Calculations on gaseous [InCl3]2 (name: indium trichloride dimer) with G0W0@ωB97X-D3(BJ)//ωB97X-D3(BJ) (remark: not checked against measurements) yield a binding energy of occupied level 2 (counted from the highest, with levels of like energy grouped) of 12.3 eV, a binding energy of occupied level 3 (counted from the highest, with levels of like energy grouped) of 12.6 eV, a binding energy of occupied level 4 (counted from the highest, with levels of like energy grouped) of 13.2 eV, a binding energy of occupied level 5 (counted from the highest, with levels of like energy grouped) of 13.9 eV, a binding energy of occupied level 6 (counted from the highest, with levels of like energy grouped) of 14.1 eV and a binding energy of occupied level 7 (counted from the highest, with levels of like energy grouped) of 14.3 eV. With DD-PBE0 on HSE06 geometries, we obtain for the Ga_Si defect in 3C-SiC (space group F-43m, #216) (3C polytype, charge 0, spin 1/2, about C3v symmetry, nucleus: Si with 4 C at 1.87 to 1.89 Å, 4.9 Å from the atom with the most spin, mean of 3 alike) a net spin on the atom (in its Voronoi cell) of 0.007 electrons. Calculations on a Zn atom (bonded to 4 O; 2.57 Å from the defect) at interstitial H (charge +1; as a hydroxyl; nearest metals Zn at 2.4 Å, Ga at 2.4 Å, Zn at 2.6 Å, In at 2.7 Å and Ga at 2.8 Å) in amorphous In-Ga-Zn-O (In:Ga:Zn = 1:1:4) with LAK on r2SCAN geometries (remark: such values missed their lab check; a learned potential made the glass; includes a lasting rearrangement of the glass) yield a quadrupole coupling C_Q of ⁶⁷Zn of -30.4 MHz. Calculations on Mo(C6H6)2 on a tetragonal MoSi2(110) surface terminated by both Mo and Si atoms with detailed balance with unit sticking on r2SCAN+rVV10//rev-vdW-DF2 (remark: the same calculation in rev-vdW-DF2 missed its lab check on binding energies) yield a log10 of the desorption rate constant in s⁻¹ (200 °C) of 6.6, a log10 of the desorption rate constant in s⁻¹ (300 °C) of 8.2 and a log10 of the desorption rate constant in s⁻¹ (400 °C) of 9.3. With harmonic transition-state theory on RPBE//rev-vdW-DF2, we obtain for the splitting of surface-bound CH3CH2I into surface-bound CH3CHI and H on the molybdenum (110) surface already carrying 2.3 cyclopentadienyl ligands per square nanometer (1.75 nm² cell) (remark: any barrier to entering the layer is left out; only an estimate, as no saddle converged; may be too fast, as any rise to the separated fragments isn't counted; a reactant or product has no intact minimum; further bonds break past the saddle) a log10 of the reaction probability per collision from the gas (300 °C, if the layer doesn't block it) of -8.9. Calculations on Cd on Ga's site next to Zn on Ga's site in zinc-blende GaP (space group F-43m) (charge -1, spin 1/2, about Cs symmetry, nucleus: P with 4 Ga at 2.35 to 2.37 Å, 3.73 Å from the atom with the most spin, mean of 2 alike) with HSE06 (remark: the isotropic part lacks core polarization) yield an isotropic ³¹P hyperfine coupling a of 12.6 MHz and an axial ³¹P hyperfine coupling b (A∥ = a + 2b) of 11.8 MHz. Calculations on the reaction Hf(NH2)Cp2* + H* → Hf(NH2)(Cp)* + CpH* on Hf/N-terminated HfN(100) with harmonic transition-state theory on optB88-vdW//rev-vdW-DF2 (remark: the same calculation in rev-vdW-DF2 missed its lab check on barriers; the saddle is only one stage's, and another may be higher; a lower path, on which other bonds change too, may exist; the barrier may be far too high, as the path may not begin at the reactant's lowest pose; DFT didn't follow the whole path) yield a log10 of the forward rate constant in s⁻¹ (200 °C, per site at unit coverages) of -12.1, a log10 of the forward rate constant in s⁻¹ (300 °C, per site at unit coverages) of -7.8, a log10 of the forward rate constant in s⁻¹ (400 °C, per site at unit coverages) of -4.8 and a log10 of the backward rate constant in s⁻¹ (300 °C, per site at unit coverages) of -4.6. Calculations on Si2Cl6* splitting into 2 SiCl3* on Si-terminated NbSi2(10-12) precovered with 7.8 Cl per nm² (1.53 nm² cell) with harmonic transition-state theory on RPBE//rev-vdW-DF2 (remark: the surface itself rearranges; counts from the reactant's rearranged layer; the top may be too high, as its layer is in a higher form than the reactant's; only an estimate, as no saddle converged; may be too fast, as any rise to the separated fragments isn't counted) yield a log10 of the reaction probability per collision from the gas (300 °C, if the layer doesn't block it) of -55.9. Calculations on an O atom (of a hydroxyl; neighbours Ga at 1.85 Å (which has 4 O), Zn at 2.20 Å (4 O), In at 2.22 Å (5 O); H at 1.015 Å; 1.01 Å from the defect) at interstitial H (charge +1; as a hydroxyl; nearest metals Ga at 2.5 Å, In at 2.7 Å, Zn at 2.7 Å, Zn at 2.7 Å and Zn at 2.9 Å) in amorphous In-Ga-Zn-O (In:Ga:Zn = 1:1:2) with r2SCAN (remark: not checked against measurements; a learned potential made the glass; without the cell's charged background, about 0.2 eV higher per unit of positive charge; with the core hole its sign may differ) yield an initial-state O 1s binding-energy shift (relative to its element's mean in the defect-free film) of 0.90 eV and an initial-state O 1s binding-energy shift (relative to the same atom without the defect) of 1.37 eV. Calculations on Ca_Ga-Si_Ga in wurtzite GaN (charge +1, spin 1/2, about C1 symmetry, nucleus: Ga with 4 N at 1.93 to 1.96 Å, 1.96 Å from the atom with the most spin) with HSE06 yield a quadrupole coupling eQVzz/h of ⁶⁹Ga of 22.0 MHz, a field-gradient asymmetry η of 0.25, a net spin on the atom (in its Voronoi cell) of -0.008 electrons, a net s spin on the atom (in its PAW sphere) of -0.006 electrons, a net p spin on the atom (in its PAW sphere) of -0.012 electrons and a net d spin on the atom (in its PAW sphere) of 0.008 electrons. With r2SCAN, we obtain for an O atom (bonded to 4 In; 2.92 Å from the defect) at an O vacancy holding one H (charge +1; as H on metal; the missing O was bonded to 3 In and 1 Ga; nearest metals Ga at 1.9 Å, In at 2.3 Å, In at 2.5 Å, In at 2.8 Å and In at 3.5 Å) in amorphous In-Ga-Zn-O (In:Ga:Zn = 10:1:1) (remark: such values missed their lab check; a learned potential made the glass) a quadrupole coupling C_Q of ¹⁷O of 2.33 MHz and a field-gradient asymmetry η of 0.58. Calculations on the recoil ejection of HfF from the surface of fluorinated m-HfO2(-111) slab with F coverage of 18.3 nm⁻² (kick 25° from the outward normal at a random open azimuth to the group HfF as a whole, which has 3 Hf-O and 4 Hf-F bonds to the surface and whose Hf lies 1.78 Å below the highest atom, 1.31 nm² cell at 0 K, one trajectory after a recoil of 13.0 eV) with r2SCAN molecular dynamics (remark: may be off, as the trajectory didn't conserve energy well) yield a gain in potential energy (at 183.6 fs) of 6.66 eV, a gain in potential energy (at 226.28 fs) of 6.85 eV, a gain in potential energy (at 308.32 fs) of 6.76 eV and a gain in potential energy (at 386.67 fs) of 7.57 eV.